{"compound": "TiMn4BeGa2", "space_group": "R3m, no. 160", "method": "r2SCAN meta-GGA", "enthalpy of formation [eV per atom]": -0.14}